Formula; Space group; Theory; Plasma frequency [eV]; Rms Fermi velocity [×10⁵ m/s]; Resistivity times mean free path [×10⁻¹⁶ Ω m²]; Lowest plasma frequency [eV]; Highest plasma frequency [eV]; Resistivity times mean free path along best axis [×10⁻¹⁶ Ω m²]
Hf₃Mo₃As₂P; P6̄2m, hexagonal; r2SCAN; 2.52; 3.37; 28.3; 1.90; 3.44; 15.7